{"formula": "In2O6ScY", "sg": "P1", "xc": "HSE06+BSE", "index of refraction at 589 nm (excitons included)": 2.134}
{"formula": "Bi2NOSc4Zr2", "sg": "I4/mmm", "xc": "r2SCAN", "compression modulus [GPa]": 111}
{"formula": "Pd9AlIn2", "sg": "Immm", "xc": "HSE06", "cell volume per atom [Å^3/atom]": 15.5}
{"formula": "AuCaSr2", "sg": "Amm2", "xc": "r2SCAN", "cell volume per atom [Å^3/atom]": 40.1}
{"formula": "Mg2MoO8Sc2W", "sg": "C2/m", "case": "at a pressure of 10 GPa", "xc": "PET-OMat-S (machine-learned potential)", "remark": "not the ground state; doubtful: it relaxed to a cell whose proportions differ from the given one's by over 8%", "lowest ω_opt(Γ) (< 0 if imaginary) [cm⁻¹]": 113.7}
{"formula": "CdHg2MgTe4", "sg": "Cm", "xc": "M06-HF", "theoretical minimum direct band gap [eV]": 5.440}
{"formula": "HfZn3", "sg": "Pm-3m", "xc": "HISS", "cell volume per atom [Å^3/atom]": 16.4}
{"formula": "Ge4S2SeTe", "sg": "Cm", "case": "at a pressure of 0.5 GPa", "xc": "B3LYP", "theoretical energy band gap [eV]": 0.96}
{"formula": "InGa2AlSb4", "sg": "Cm", "xc": "r2SCAN", "average electron effective mass [m₀]": 0.04}
{"formula": "NbCdBr4", "sg": "C2/m", "xc": "vdW-DF-cx", "cell volume per atom [Å^3/atom]": 27.3}
{"formula": "InGa3AsSb3", "sg": "R3m", "case": "-4.5% biaxial strain in the (0001) plane, other dimensions held", "xc": "r2SCAN", "lowest ω_opt(Γ) (< 0 if imaginary) [cm⁻¹]": 27.20}
{"formula": "PtAlF6", "sg": "C2/m", "xc": "r2SCAN", "remark": "doubtful: it includes the strain energy of another functional's geometry", "formation enthalpy [eV/atom]": -2.42}
{"formula": "Ge6TaV2", "sg": "C222", "xc": "LDA", "density of states N(E) averaged over approximately EF ± 0.2 eV [states/eV per atom]": 0.516}
{"formula": "Na2Se4SiZn", "sg": "I-42m", "xc": "MACE-MPA-0 (machine-learned potential)", "cell volume per atom [Å^3/atom]": 23.7}
{"formula": "Ag2CaS2", "sg": "I4/mmm", "xc": "PBEsol", "D_calc [g cm⁻³]": 5.452, "mean nearest-neighbour distance [Å]": 2.747, "lattice parameter a [Å]": 3.821, "unit-cell parameter c [Å]": 13.35, "mean Ca-site bond distance (CN = 8) [Å]": 3.082}
{"formula": "Nb5Ni", "sg": "Cmmm", "xc": "r2SCAN", "lowest ω_opt(Γ) (< 0 if imaginary) [cm⁻¹]": 92.81}